DFT results

| crystal | space group | method | site moments (Cu) [μB] |
|---|---|---|---|
| Ba4CaCu2V4F28 | C2 | r2SCAN+U | -0.74 |